Q: What does PBEsol give for hexagonal La6IrTe2 (P-62m, no. 189)?
A: The V/N is 29.2 Å³ per atom.

Q: What does PET-OMat-S (machine-learned potential) give for tetragonal Ca2ZnCu11Ge4 (I4/mmm, no. 139)?
A: The V/N is 15.3 Å³ per atom.

Q: What does PBEsol give for monoclinic Pb3ZnSTe2Se (Pm, no. 6)?
A: The V/N is 29.5 Å³ per atom.

Task: estimate the r2SCAN result for orthorhombic Y9Zn2Ga (Cmmm, no. 65).
Answer: V/N 28.4 Å³ per atom